DFT results

According to LDA, IrWO5 in Amm2 has a density of electronic states g(E) within roughly 0.2 eV on either side of the Fermi level of 0.233 states/eV per atom.